First-principles data

gaseous FeO(OH), name: hydroxooxoiron by ωB97M-V//ωB97X-D3(BJ) => proportion of Fe 3d character in the extra electron's orbital in the optimised anion structure 99 %, rms radius of the added electron's orbital at the anion equilibrium geometry 0.8 Å
atomic F adsorbed on bare Mo(110), coverage 0.89 per nm² by vdW-DF2 => shortest bond from adsorbate F to surface Mo 2.18 Å
gas-phase dissociative ionization e⁻ + AlMe2(nBu) → AlMe2⁺ + nBu + 2 e⁻ by CCSD(T)//ωB97X-D3(BJ) (remark: not checked against measurements) => thermochemical threshold E$_{th}$(0 K) 9.54 eV
gas-phase dissociative electron attachment e⁻ + GaH2(NEt2) → GaH2 + NEt2⁻ by PBE0-D3(BJ)//ωB97X-D3(BJ) (remark: not checked against measurements) => thermochemical threshold E$_{th}$(0 K) 2.66 eV
gaseous HfCl4(C2H4), name: tetrachloro(ethylene)hafnium by B2GP-PLYP-D3(BJ)//ωB97X-D3(BJ) (remark: not checked against measurements) => IE_v 10.84 eV, vertical electron affinity 0.61 eV, adiabatic electron affinity EA_ad 1.93 eV, negative-ion vertical detachment energy 3.23 eV
N$_2$O on the fully Si–OH terminated 4H-SiC(0001) surface, coverage 1.02 per nm², intact by rev-vdW-DF2//r2SCAN+rVV10 (remark: not checked against measurements; an idealized termination) => adsorption energy (negative if bound) -0.17 eV
bimolecular gas-phase abstraction step CH$_3$ + ZrF$_4$ → CH$_3$F + ZrF$_3$ by r2SCAN-D4//ωB97X-D3(BJ) (remark: the same calculation in ωB97M-V missed its lab check on activation energies; the saddle lies below the separated products) => enthalpy of the doublet transition state relative to the separated reactants at 298 K 180.1 kJ/mol
gaseous Pt(OH)⁻, singlet, anion of: hydroxoplatinum by ωB97X-D3(BJ) => stockholder (Hirshfeld) charge on Pt -0.62 e, Hirshfeld charge on the OH ligand -0.38 e
hexagonal GaN, diffusion of gallium-site silicon via gallium vacancies, path: the lowest for long-range travel within one plane, charge -2 by PBEsol (remark: a rival form or path lies close; not checked against measurements) => migration volume (positive if pressure raises the barrier) -4.7 Å³, biaxial strain sensitivity of the activation energy for migration, (001) plane, tension positive 62 meV/%, minimum strain derivative of the migration barrier over orientations, uniaxial stress along [100] (tensile strain positive) -27 meV/%, max. dE_m/dε over orientations (uniaxial stress ∥ [100], tensile ε > 0) 117 meV/%
β-Si3N4(0001) with 6.0 OH and 6.0 NH per nm², carrying the product of O-H* + Ru(EtCp)2 → O-Ru(EtCp)* + EtCpH, reaction Ru(EtCp)* + H2 → RuH(EtCp)* + H* (with that H on an atom that held the fragment), 1.50 nm² cell, gas at 10 Pa by transition-state theory on r2SCAN+rVV10 (remark: not checked against measurements; includes a rearrangement of the surface; the product can fall back, so it assumes a further step that takes 1 s; the slab has a lower form) => log10(r$_{net}$ / s⁻¹) per site at 150 °C, competing reactions neglected -11.6, log10(r$_{net}$ / s⁻¹) per site at 250 °C, competing reactions neglected -11.5, log10(r$_{net}$ / s⁻¹) per site at 350 °C, competing reactions neglected -11.4, log10(r$_{net}$ / s⁻¹) per site at 450 °C, competing reactions neglected -11.4
cyclo[CH2CH2CH2CH2CHCH] adsorbed on Al-terminated γ-TiAl(110) by rev-vdW-DF2 => longest C-C bond length in the adsorbate 1.53 Å
pristine monoclinic ZrO$_2$($\bar{1}$11) slab after swapping 1.5 O atoms per nm² for 2 Cl atoms each, reaction O(surface) + 2 HCl(g) → 2 Cl(surface) + H2O(g), 1.33 nm² cell by HSE06//r2SCAN+rVV10 (remark: not checked against measurements) => mean energy of reaction for building up this coverage from zero -1.96 eV, mean differential reaction energy over the coverage step from 0.8 per nm² to this coverage -1.86 eV
interstitial O in a stack of orthorhombic Hf0.5Zr0.5O2 between TiN(111) electrodes, 2.6 Å inside the electrode from interface 1, 6.3×10¹³ per cm² by r²SCAN (remark: one site in one model; only metastable here; not checked against measurements) => E$_{form}$ (E$_F$ = electrode Fermi level, μ referenced to molecular O$_2$) 1.15 eV
cubic ZrN, (110) top surface, current along [1-10], single crystal with fully diffuse surfaces by r2SCAN + a Boltzmann size-effect model (remark: not checked against measurements; its bulk resistivity comes from a calculation that missed its lab check; the phonons aren't converged) => resistivity of a 5 nm wide square wire at 295 K 27.3 μΩ·cm, resistivity of a 10 nm wide square wire at 295 K 20.4 μΩ·cm, resistivity of a 20 nm wide square wire at 295 K 17.1 μΩ·cm
2H-AlN, silicon-for-nitrogen substitution, charge +1, spin 1, about Cs symmetry, nucleus: N with 4 Al at 1.86 to 1.89 Å, 3.05 Å from the atom with the most spin by HSE06 => ¹⁴N HFC principal value A$_{ii}$ (lowest in magnitude) 2.90 MHz, ¹⁴N HFC principal value A$_{ii}$ (second largest in magnitude) 2.96 MHz, ¹⁴N HFC tensor principal value of greatest magnitude 7.15 MHz, core polarisation term of the ¹⁴N isotropic HFCC -1.27 MHz
Pca2₁ HfO$_2$ with 3.12% Sr on cation sites, compensated by vacancies on 1.56% of O sites, clamped to the polar phase's (111) plane at +2% biaxial strain, in its own lowest orientation, one quasi-random Hf31SrO63 cell by HSE06 on r2SCAN+rVV10 geometries (remark: not checked against measurements) => highest occupied energy level vs. that of the ferroelectric Pca2_1 film, aligned on the anions 0.00 eV, E$_{CBM}$ − E$_{CBM}$(polar Pca21 film), aligned at the anions 0.00 eV
the gas-phase dissociative electron attachment e⁻ + H3PO4 → PO(OH)2 + OH⁻, parent molecule: phosphoric acid by CCSD(T)//ωB97X-D3(BJ) (remark: not checked against measurements) => thermochemical threshold E$_{th}$(0 K) 3.43 eV
cubic diamond (C), platinum in an interstitial position by r2SCAN with HSE06 band edges (remark: a lower state may be missing; spin-orbit coupling matters here, and is left out; less sure for a partly filled d or f shell; an unsure finite-size correction; the host's gap may be too narrow; not converged with the cell's size) => trap level E$_t$ − E$_v$ (+1/+2) 0.65 eV, trap depth E$_c$ − E$_t$ (+1/+2) 4.65 eV
bare Pt(111), reaction HfCp2Cl2 → C10H9Cl2Hf* + H* (by C-H scission; HfCp2Cl2 = dichlorobis(cyclopentadienyl)hafnium), 1.07 nm² cell by RPBE//r2SCAN+rVV10 (remark: r2SCAN+rVV10 missed its lab check on barriers; a lower path may exist; a lower, reacted state exists; its electronic state is in doubt) => transition-state energy relative to the adsorbed state 0.76 eV
hydroxylated α-cristobalite SiO$_2$(101) with 4.9 single silanols per nm², reaction O-SiCl3* + NH3 → O-SiCl2(NH2)* + HCl (co-reactant's ligand exchange; following O-H* + SiCl4 → O-SiCl3* + HCl; the grafted Si is bonded to one O of the surface), 1.63 nm² cell by transition-state theory on HSE06-D3(BJ)//r2SCAN+rVV10 (remark: r2SCAN+rVV10 missed its lab check on barriers; the products lie above the transition state) => log10 k (s⁻¹) for barrier crossing from the adsorbed state, 300 °C 7.8, log10 k (s⁻¹) for barrier crossing from the adsorbed state, 400 °C 8.6
hexagonal InN, fluorine-for-nitrogen substitution, with the pure elements as reservoirs by HSE06 (remark: an unsure finite-size correction; not checked against measurements) => formation energy for E$_F$ in the middle of the band gap -4.68 eV, equilibrium charge state for a mid-gap Fermi level 2 e, E$_{form}$ at the VBM (q = +2) -5.36 eV
rhodium (111) surface, bare before adsorption, with 12.1 × 10¹⁴ H atoms/cm² adsorbed, 0.75 nm² cell by r2SCAN+rVV10 (remark: its electronic state is in doubt; r2SCAN+rVV10's magnetism here may be an artefact) => number of broken back bonds per cell 0.0
Zr-doped wurtzite AlN with Zr on 18.8% of cation sites and charge-compensating vacancies on 6.25% of cation sites, stress-free, one quasi-random Al36Zr9N48 cell by r2SCAN+rVV10 (remark: not checked against measurements) => lattice parameter a 3.221 Å, c-axis length 4.964 Å
non-polar Pbcn phase of HfO$_2$ with 12.5% of the cations replaced by Ga and 12.5% by Ta, stress-free, one quasi-random Hf24Ga4Ta4O64 cell by r2SCAN+rVV10 => mean q$_B$(Ga) 2.04 e, mean q$_B$(Hf) 2.74 e, mean q$_B$(Ta) 3.05 e, mean q$_B$(O) -1.34 e
a-InGaZnO$_4$ cooled at a rate of 3 × 10¹² K/s, O atom (neighbours Zn at 1.91 Å (which has 4 O), Zn at 1.97 Å (4 O), In at 2.08 Å (5 O), In at 2.56 Å (6 O)), defect-free, quenched sample 2, 1 eV broadening, energy scale calibrated to ZnO's measured peak by r2SCAN with half a core hole (remark: such values missed their lab check; a learned potential made the glass) => O K-edge absorption threshold (taken at a cross-section of 0.25 Mb) 531.25 eV, centre of gravity of the oxygen K-edge X-ray absorption spectrum over 528–548 eV 538.83 eV, O K-edge XAS peak position (1st of 3 peaks) 534.7 eV, O K-edge XAS peak position (peak 2 of 3) 538.2 eV, O K-edge photoabsorption peak location (no. 3 of 3) 541.7 eV
bond scission in CCHCHCC* to give CHCHCC* and C* on a β-Mo$_2$N(001) slab terminated by Mo and N atoms by optB88-vdW//rev-vdW-DF2 (remark: the same calculation in rev-vdW-DF2 missed its lab check) => E$_{TS}$ − E$_{IS}$, with the adsorbed reactant as initial state 0.94 eV
gas-phase reaction Co(iPr-amd)3 + H2O → Co(OH)(iPr-amd)2 + HiPr-amd, iPr-amd: N,N'-diisopropylacetamidinato by PBE0-D3(BJ) (remark: not checked against measurements; the products need a change of spin; the barrier from the reactants' complex may be much higher) => single-step enthalpy barrier at 298 K from separated reactants 67.9 kJ/mol, activation entropy ΔS‡ at 298 K and 1 bar, elementary step, referenced to the isolated reactants -155 J/(mol K)
OH-terminated a-WO$_3$ (4.1 OH/nm²) as a model for tungsten native oxide, tricarbonyl(trimethylenemethane)ruthenium adsorbed on a full inhibitor layer of (dimethylamino)trimethylsilane (bound by SiMe3(NMe2) + H* → SiC3H9* + C2H7N; 2.7 per nm²), 1.46 nm² cell by transition-state theory on ωB97M-V//r2SCAN+rVV10 (remark: not checked against measurements; one patch of a glass that a learned potential made; with estimated vibrations) => log10 of the first-order rate constant for molecular desorption in s⁻¹ at 150 °C 12.8
hexagonal TaN (space group No. 187), freestanding 0.61-nm-diameter nanowire oriented along the [2$\bar{1}$$\bar{1}$0] direction, 8 atoms per repeat, as Ta4N4 by RPBE on rescaled r2SCAN geometries => N(E$_F$) 0.371 states/(eV atom)
gaseous GeMe3(NC4H8), name: trimethyl(pyrrolidino)germane by binary-encounter-Bethe (BEB) theory on Hartree-Fock orbitals with an ωB97M-V threshold (remark: not checked against measurements) => σ$_{ion}$ (total, electron impact, 8 eV) 0.0423 Å², σ$_{ion}$ (total, electron impact, 10 eV) 0.458 Å², σ$_{ion}$ (total, electron impact, 12 eV) 1.01 Å², σ$_{ion}$ (total, electron impact, 15 eV) 3.01 Å², σ$_{ion}$ (total, electron impact, 20 eV) 8.40 Å², σ$_{ion}$ (total, electron impact, 30 eV) 16.4 Å²
cubic Ge (space group No. 227), PKA on the Ge sublattice, bonded to 4 Ge, 144-atom cell at 0 K, kicked along [-1 -0.52 -0.09], 43° from pointing at a bonded neighbour, on a line that passes 1.2 Å from the Ge atom 3.8 Å ahead, one trajectory after a recoil of 17.2 eV by r2SCAN molecular dynamics => recoil atom displacement after 6.33 fs 0.42 Å, recoil atom displacement after 8.05 fs 0.54 Å, recoil atom displacement after 11.58 fs 0.76 Å, recoil atom displacement after 19.24 fs 1.20 Å, recoil atom displacement after 27.63 fs 1.63 Å, recoil atom displacement after 41.17 fs 2.28 Å
amorphous In-Ga-Zn-O (In:Ga:Zn = 5:1:6), O atom (bonded to 1 In and 3 Zn; 3.38 Å from the defect) at an O vacancy (charge 0; the missing O was bonded to 1 In, 1 Ga and 2 Zn; nearest metals Ga at 1.7 Å, In at 1.8 Å, Zn at 1.9 Å, Zn at 2.8 Å and Zn at 2.9 Å) by LAK on r2SCAN geometries (remark: such values missed their lab check; a learned potential made the glass) => ¹⁷O QCC (C_Q) 2.58 MHz